DFT results

Crystal	Space group	Method	Remark	Result
CoCuO₂Rb	P2₁	r2SCAN+U	-	maximum local magnetic moment 2.48 Bohr magnetons; net magnetization 0.00 T; energy advantage of parallel spin alignment over the best alternative arrangement -51 meV per magnetic atom
CuFeRh4O8	F-43m	r2SCAN+U	-	maximum local magnetic moment 3.74 Bohr magnetons; net magnetization 0.38 T; energy advantage of parallel spin alignment over the best alternative arrangement 3.7 meV per magnetic atom
AlCu₂FeO₄	R3̄m	r2SCAN+U	-	maximum local magnetic moment 3.97 Bohr magnetons; net magnetization 0.00 T; energy advantage of parallel spin alignment over the best alternative arrangement -3 meV per magnetic atom
CaMnP₂Zn	P2₁/c	DFT (r2SCAN)	-	maximum local magnetic moment 3.84 Bohr magnetons; net magnetization 0.00 T; energy advantage of parallel spin alignment over the best alternative arrangement -261.2 meV per magnetic atom
Ge₃MoO₆	R3̄	r2SCAN+U	-	maximum local magnetic moment 1.67 Bohr magnetons; net magnetization 0.00 T; energy advantage of parallel spin alignment over the best alternative arrangement -408 meV per magnetic atom
AuFeSe₃Zn	P4/nmm	r2SCAN+rVV10	-	maximum local magnetic moment 2.94 Bohr magnetons; net magnetization 0.00 T; absolute spin polarisation at the Fermi level 0.00 %; energy advantage of parallel spin alignment over the best alternative arrangement -326 meV per magnetic atom
Li₂₂Mg₅Mn₄N₁₈	P1	r2SCANh	the magnetic order is undecided	maximum local magnetic moment 1.61 Bohr magnetons; net magnetization 0.14 T; energy advantage of parallel spin alignment over the best alternative arrangement 2 meV per magnetic atom
Cu₃O₅Zn₂	P4̄m2	DFT (r2SCAN)	-	maximum local magnetic moment 0.60 Bohr magnetons; net magnetization 0.00 T; energy advantage of parallel spin alignment over the best alternative arrangement -42.3 meV per magnetic atom
MnPd₂Zn₃	Pmmm	DFT (r2SCAN)	-	maximum local magnetic moment 3.78 Bohr magnetons; net magnetization 0.52 T; absolute spin polarisation at the Fermi level 28 %
Li₂MoTe₃	C2/m	DFT (r2SCAN)	the magnetic order is undecided	maximum local magnetic moment 0.37 Bohr magnetons; net magnetization 0.00 T; absolute spin polarisation at the Fermi level 0.00 %; energy advantage of parallel spin alignment over the best alternative arrangement -1 meV per magnetic atom
BiNbO₆Re	P2₁/c	hybrid DFT (HSE06)	-	maximum local magnetic moment 0.97 Bohr magnetons; net magnetization 0.00 T
Fe₄NiO₁₆W₃	C2	r2SCAN+U	the magnetic order is undecided	maximum local magnetic moment 3.93 Bohr magnetons; net magnetization 0.36 T; energy advantage of parallel spin alignment over the best alternative arrangement -57 meV per magnetic atom
As₄Fe₂Ni₂Pd	P4/mmm	r2SCAN+rVV10	the magnetic order is undecided	maximum local magnetic moment 2.69 Bohr magnetons; net magnetization 0.45 T; absolute spin polarisation at the Fermi level 12 %; energy advantage of parallel spin alignment over the best alternative arrangement 4 meV per magnetic atom
K₈Nb₅O₂₄Os₃	I4/mmm	DFT (r2SCAN)	-	maximum local magnetic moment 1.12 Bohr magnetons; net magnetization 0.06 T; energy advantage of parallel spin alignment over the best alternative arrangement -163 meV per magnetic atom
Co10AlB3	Fm-3m	DFT (r2SCAN)	-	maximum local magnetic moment 1.73 Bohr magnetons; net magnetization 1.06 T; absolute spin polarisation at the Fermi level 68 %; energy advantage of parallel spin alignment over the best alternative arrangement 65 meV per magnetic atom
AgO₅V₂	C2	r2SCAN+U	-	maximum local magnetic moment 0.63 Bohr magnetons; net magnetization 0.00 T